First-principles data

We ran optB88-vdW on the Ag-Au-Sn compound AgAuSn8 (C222, No. 21) (remark: doubtful: it includes the strain energy of another functional's geometry) and found that its energy of mixing from AuSn4 and AgSn4 in the Ccce structure is 0.566 meV/atom.